| Crystal | System | Theory | Quadrupole coupling eQVzz/h of ²⁷Al [MHz] | Field-gradient asymmetry η | Net spin on the atom (in its Voronoi cell) [electrons] | Net s spin on the atom (in its PAW sphere) [electrons] | Net p spin on the atom (in its PAW sphere) [electrons] | Net d spin on the atom (in its PAW sphere) [electrons] |
|---|---|---|---|---|---|---|---|---|
| wurtzite AlN | scandium on the aluminum site adjacent to sulfur on the nitrogen site (Sc_Al–S_N), charge 0, spin 1/2, about Cs symmetry, nucleus: Al with 3 N at 1.85 to 1.87 Å and 1 S at 2.19 Å, 3.8 Å from the atom with the most spin | HSE06 hybrid DFT | 9.52 | 0.33 | 0.024 | 0.006 | 0.008 | 0.002 |